CrB-type CaSi (Cmcm), at 8 GPa by GGA-PBEsol => density of states within about 0.2 eV of the Fermi level 0.455 states/eV per atom, melting point 1801 K; vs expt.: CaSi (Cmcm) at ambient pressure: melting point = 1324 °C